HISS predicts that interstitial Si near the interface of SiO2 on Si(001) (model 3) (depth 5.4 Å in Si (interface 1), bonded to 4 Si in charge state +2 and to 4 Si in charge state -1) (remark: one site in one model; the defect moves or rebonds away from this site; its depth differs with its charge; the same calculation in HSE06 missed its lab check) has a U_eff = E(q+1) + E(q−1) − 2E(q) at q = +1 of -0.08 eV and a U_eff = E(q+1) + E(q−1) − 2E(q) at q = 0 of 0.83 eV.
TASK predicts that near-interfacial O_i defect in an a-HfO$_2$/a-InGaZn$_4$O$_7$ stack (site in a-InGaZn$_4$O$_7$ at 4.0 Å from interface no. 2, bound to 1 O in the +2 state and to 4 Zn in the -2 state) (remark: one site in one model; not converged with the cell's size; the same calculation in HSE06 missed its lab check) has a U_eff = E(q+1) + E(q−1) − 2E(q) at q = +1 of 0.15 eV and a U_eff = E(q+1) + E(q−1) − 2E(q) at q = 0 of 0.14 eV.
hybrid DFT (HSE06) predicts that Si on C's site near the interface of SiO2 on the polar faces of 4H-SiC (model 3) (5.8 Å into the 4H-SiC from interface 2, the C face, (000-1), of 4H-SiC against SiO2, at a site bonded to 4 Si) (remark: one site in one model; this method missed its lab check) has a U_eff = E(q+1) + E(q−1) − 2E(q) at q = +1 of 0.57 eV.
TASK gives vacant O site near the boundary between non-crystalline ZrO$_2$ and non-crystalline Al$_2$O$_3$ (site with 2 Al and 1 Zr neighbors in amorphous Al$_2$O$_3$, 0.0 Å away from interface 1) (remark: one site in one model; not converged with the cell's size; an unsure charge correction; a lower structure may be missing; the same calculation in HSE06 missed its lab check) a U_eff = E(q+1) + E(q−1) − 2E(q) at q = +1 of -1.41 eV.